First-principles data

EuOBr in P4/nmm, #129 (+2.4% axial strain in the [001] direction) was studied in rev-vdW-DF2, where its near-Fermi-level density of states (DOS, window half-width ≈ 0.2 eV) equals 1.821 states/eV per atom, its spin polarization around the Fermi energy equals 100 %, its largest local magnetic moment (spin contribution) equals 6.086 μB, its elastic strain energy equals -0.007 meV per atom and its uniaxial stress (tension positive) equals 0.205 GPa.
Within PBEsol+U, LuZrBi in P4/nmm, #129 is found to have a near-Fermi-level density of states (DOS, window half-width ≈ 0.2 eV) of 0.836 states/eV per atom.